Computed values

According to LDA (VWN), Al3GaN4 (P-43m) (remark: doubtful: it includes the strain energy of another functional's geometry) has a ΔH_mix relative to AlN (F4̄3m) and GaN (F4̄3m) of -0.136 meV per atom.